## net reaction MoCl5 (gas) + 3/2 Si3H8 (gas) ⟶ MoSi2 (solid) + 5/2 SiCl2 (gas) + 6 H2 (gas)
CCSD(T) with measured sublimation enthalpies and rev-vdW-DF2's formation energy of the solid results
reaction enthalpy at 298 K: -3.44 eV

## reaction 3 MoO2Br2(g) + 4 N2H4(g) → Mo(s) + 2 MoOBr3(g) + 4 H2(g) + 4 N2(g) + 4 H2O(g)
CCSD(T) with measured sublimation enthalpies results
reaction enthalpy at 298 K: -4.76 eV

## reaction Ti(N(CH3)2)4(g) + 2 SiH4(g) → TiSi2(s) + 4 HCN(g) + 6 H2(g) + 4 CH4(g)
CCSD(T) with measured sublimation enthalpies and rev-vdW-DF2's formation energy of the solid results
reaction enthalpy at 298 K: 2.70 eV